Calculated properties

formula & case & method & remark & Gibbs free energy of the second transition state (H transfer) relative to the separated reactants at 25 °C [kJ mol⁻¹] \\
\hline
aqueous cleavage of the Ge-Ge bond of GeH3-GeH3 (a cluster model of germanium) by OH⁻ with N(CH3)4⁺ & direct reaction with 1 M pre-associated etchant without forming an adduct, 3 extra explicit solvent waters & ωB97M-V/SMD//B3LYP-D4 & this method missed its lab check; a structure keeps a stray imaginary mode & 99.8 \\